DFT results

rev-vdW-DF2 gives Si in place of one Al atom 4.3 Å below the Al/Rh-terminated RhAl(110) surface a height of the silicon atom over the uppermost atoms of the pristine surface of -4.31 Å, a shift of Si from its lattice site of 0.00 Å, a shortest Si–Rh distance of 2.48 Å, a shortest Si–Al distance of 3.01 Å, a QTAIM charge of Si of 0.77 e and a maximum relaxation distance of any host atom of 0.07 Å. rev-vdW-DF2 gives a single silicon atom substituted into the ruthenium lattice 4.6 Å beneath the (10-10) face a height of the silicon atom over the uppermost atoms of the pristine surface of -4.62 Å, a shift of Si from its lattice site of 0.03 Å, a shortest Si–Ru distance of 2.63 Å, a QTAIM charge of Si of 0.37 e and a maximum relaxation distance of any host atom of 0.03 Å. rev-vdW-DF2 predicts that Si in place of one Nb atom 0.7 Å below the Si-terminated NbSi2(10-12) surface (remark: metastable, as a structure with a displaced host atom lies lower) has a height of the silicon atom over the uppermost atoms of the pristine surface of -0.82 Å, a shift of Si from its lattice site of 0.48 Å, a distance of the silicon atom from the nearest neighboring silicon atom of 2.51 Å, a shortest Si–Nb distance of 2.91 Å, a QTAIM charge of Si of -0.01 e and a maximum relaxation distance of any host atom of 0.95 Å. rev-vdW-DF2 gives one silicon atom incorporated on the aluminum sublattice of IrAl at 4.4 Å below the Al/Ir-terminated (110) face a height of the silicon atom over the uppermost atoms of the pristine surface of -4.39 Å, a shift of Si from its lattice site of 0.01 Å, a shortest Si–Ir distance of 2.47 Å, a QTAIM charge of Si of 1.19 e and a maximum relaxation distance of any host atom of 0.06 Å.